Simulation summary

Within PET-OMat-S (machine-learned potential), Sr$_6$N$_2$PSb (space group P4/mmm, no. 123) is found to have a single-crystal elastic constant C44 of 34.05 GPa.